## BaSr$_{2}$Ag$_{2}$ (P2$_{1}$/m)
r2SCAN meta-GGA results
interband ε2 (3 eV): 3.9
interband ε2 (5 eV): 2.2

## Cu2AuBr8 (C2/m)
r2SCAN+U+rVV10 results
mean Bader charge (Cu): 0.67 e
mean Bader charge (Au): 0.55 e
mean Bader charge (Br): -0.24 e